According to PET-OMat-S (machine-learned potential), Ta2W3N5 (Amm2) has a minimum optical phonon frequency ω_min at the Γ point (imaginary modes negative) of 70.63 cm-1.